DFT results

Within DFT (r2SCAN), Zn5Rh (Immm) is found to have a mass that the first step gives off as Zn of 30.4 %.